Ba3Te2O9 (space group #167); hybrid DFT (HSE06); E_f -1.97 eV atom⁻¹
perovskite GdGaO3; PET-OMat corrected by r2SCAN, by classical dynamics; Arrhenius activation energy of oxygen diffusivity with 2% of oxygen sites unoccupied from MD simulations using a DFT-corrected machine-learning potential 0.48 eV; log₁₀ D*(O) (value or upper bound, 1200 K, 2% O vacancies, MD with a DFT-corrected MLIP) -6.42 cm²/s; log O-ion conductivity (or upper bound) at 1200 K with 2% O vacancies -0.64 log₁₀ of S/cm
NaCa2Mg8Rh4 (space group #139); DFT (r2SCAN); average volume per atom 19.5 A^3/atom
Sn3Nb4O16 (space group #5); hybrid DFT (HSE06); E_f -2.25 eV atom⁻¹
Ta4PtZn2 (space group #191), (21-30) face; DFT (r2SCAN); surface energy γ 2.54 J/m2
BaSrBiTaO6 (space group #7), (010) face; DFT (r2SCAN); surface energy γ 0.70 J/m2
Sr3LaRu2Ta2O12 (space group #2); DFT (r2SCAN) (remark: the magnetic order is undecided); net spin moment 0.05 μB per atom
Li2MgGeTe4 (space group #121); r2SCAN+rVV10; incompressibility 30 GPa